Simulation summary

Task: estimate the MS2 result for AuCu₂Zr [No. 25].
Answer: volume 15 Å³/atom